Simulation summary

[DFT-r2SCAN] Mg4IrRhSn2 [P-6m2], neutral antisite rhodium on the magnesium sublattice (Rh_Mg) (next to 1 Ir, 4 Mg, 3 Rh and 3 Sn), 32-atom cell: mean outward shift of the defect site's first shell of neighbours = -0.134 Å, largest shift of a host atom = 0.467 Å
[DFT-r2SCAN] CaB2SnO6 [R-3], neutral B vacancy, 40-atom cell: net spin moment of the cell = 3 μB, largest spin moment on one atom = 0.831 μB
[DFT-r2SCAN] CdZrF6 [Fm-3m], (001) surface, 4.2 Å film: ionization potential = 9.55 eV
[DFT-HSE06] BaRuIrAs2(100) surface [I-4m2], 8.2 Å film: calculated band gap = 0.00 eV
[DFT-r2SCAN] Cd5HgSe6 [Cm], substitutional copper impurity at the cadmium site (Cu_Cd) (site 4 of 5), 1 in 15: lattice constant a = 15.97 Å, lattice constant b = 4.313 Å, lattice constant c = 10.28 Å, mean distance from the doped site to its 4 nearest neighbours = 2.434 Å, change in volume per atom = -1.931 %
[DFT-r2SCAN] Pb4SnS5 [I4/m]: calculated smallest direct gap = 0.359 eV
[GW (G0W0 from r2SCAN)] WSTe [R3m]: calculated smallest direct gap = 2.144 eV
[DD-PBE0] ZrGeO4 [I41/a], Cd substituting for Zr, 1 in 4 (remark: doubtful: the k-mesh, or the interpolation on it, may be too coarse): calculated gap between filled and empty levels = 0.587 eV
[DFT-PBEsol] Mn3Zn2Ga2(100) surface [C2/m], 4.5 Å film: surface energy = 1.54 J/m²
[DFT-PBEsol] WPt8 [I4/mmm]: volume = 15.0 Å³ per atom
[DFT (LDA)] HfNb2N [P4/nmm] (remark: doubtful: it includes the strain energy of another functional's geometry): energy of formation = -1.00 eV per atom
[HSE12s] HCdOF [Pmn21]: calculated smallest direct gap = 4.170 eV
[DFT-r2SCAN] YbPdTl [P31m], substitutional zirconium impurity at the ytterbium site (Zr_Yb), 1 in 9: substitution energy = 0.95 eV
[DFT-HSE06] LiCaSb [Pnma], substitutional nickel impurity at the lithium site (Ni_Li), 1 in 8: calculated gap between filled and empty levels = 0.869 eV, largest spin moment on one atom = 0.936 μB
[PET-OMat-S (machine-learned potential)] PbSnSTe(010) surface [Cm], 4.3 Å film: surface energy = 0.13 J/m²
[DFT-r2SCAN] Y3AlO [R-3m]: density of states within about 0.4 eV of the Fermi level = 0.584 states/eV per atom